ZIF built from Cd nodes and linkers having Cl in position 2 and N in positions 4 and 5 by r2SCAN-D4 -> bulk modulus B (isotropic strain) 6.69 GPa, density ρ 1.03 g/cm³
rhombohedral Pd₂ZrAl (space group R3̄m, No. 166), (011̄8)-oriented surface by r²SCAN -> E_surf 1.75 J/m²
orthorhombic CsBi₂F₇ (space group Pmmn, No. 59) by r²SCAN -> calculated direct band gap 4.61 eV
BaGaPbH (space group P3m1), (01-11) surface by r2SCAN+rVV10 -> E_surf 0.80 J/m²
tetragonal Rb₂Yb₅Si₁₂ (space group P4̄m2, No. 115), (001)-oriented surface by r2SCAN+rVV10 -> E_surf 0.13 J/m²
cubic La₃SnB (space group Pm3̄m, No. 221) by r2SCAN+rVV10 -> total magnetic moment per atom 0.00 μB/atom
CrB-type YSi (space group Cmcm, No. 63), (111)-oriented surface by GGA-PBE -> electron work function 3.60 eV
L12 YIn₃, (110)-oriented surface by r2SCAN+rVV10 -> electron work function 4.00 eV
Rh3TlC (space group Pm-3m), (100) surface by r²SCAN (remark: on the Rh2C side of (100), with the saddle 0.24 eV below the gas) -> dissociative adsorption barrier of gas-phase H₂ (r2SCAN) 0.00 eV
GaAs–AlAs alloy (25% AlAs) with beryllium and tellurium doping levels of 10^18.35 and 10^17.4 cm⁻³, respectively, grown at 400 °C (anion share 1, hydrogen pressure 10^−1 bar) and post-annealed at 400 °C by our DFT code (r2SCAN) (remark: in holes, at the solubility limit) -> log₁₀ of the upper limit on doping in cm⁻³ 18.55
Sr2Pd6Tl (space group C2/m), (111) surface by r²SCAN -> electron work function 3.08 eV
cubic ordered Rb₀.₅K₀.₅Pt₂ (space group F4̄3m, No. 216), (111)-oriented surface, alternative termination by r2SCAN+rVV10 -> E_surf 1.05 J/m²
trigonal Cs₆Gd₄O₉ (space group P3̄, No. 147) by r²SCAN -> total magnetic moment per atom 0.00 μB/atom
trigonal Ba(OH)₂ (space group P3̄m1, No. 164) by r²SCAN -> density ρ 3.72 g/cm³, energy relative to competing phases 49 meV atom⁻¹, cohesive energy (E_coh) 4.37 eV atom⁻¹; vs observed: Ba(OH)2 (phase not stated): density 4.5 g/cm³ (powder, relative density)
Ga-doped (10^18.1 cm⁻³) SiGe with x_Ge = 10% and a growth temperature of 575 °C by VASP (PBEsol with hybrid band edges) (remark: an upper limit) -> compensating charge density (log10 of the value in cm⁻³) 12
orthorhombic YInF₆ (space group Pmn2₁, No. 31) by r2SCAN+rVV10 -> formation energy -3.69 eV atom⁻¹
tetragonal Zr₂Rh₂Pb (space group P4/mbm, No. 127) by GGA-PBEsol -> cell volume per atom 18.7 Å³ per atom
orthorhombic Mg₂TiTa₃O₁₂ (space group Cmm2, No. 35) by r²SCAN -> density ρ 6.81 g/cm³, energy relative to competing phases 77 meV atom⁻¹, cohesive energy (E_coh) 6.68 eV atom⁻¹, D(E_F) 0.23 per eV per atom
rhombohedral CdCl₂ (space group R3̄m, No. 166) by r2SCAN+rVV10 -> total magnetic moment per atom 0.00 μB/atom
TiCoGe (space group Pnma) by r²SCAN -> formation energy -0.57 eV atom⁻¹
rhombohedral KLuS₂ (space group R3̄m, No. 166) by r²SCAN -> formation energy -2.14 eV atom⁻¹
rhombohedral ThTaN₃ (space group R3c, No. 161) by r²SCAN -> density ρ 11.39 g/cm³, cohesive energy (E_coh) 7.35 eV atom⁻¹
NaLiPtSb (space group F-43m), (331) surface by r2SCAN+rVV10 -> E_surf 0.56 J/m²
monoclinic K₂NaInBr₆ (space group P2₁/c, No. 14) by r²SCAN -> STH binding energy 0.91 eV, depth of the hole polaron level 2.53 eV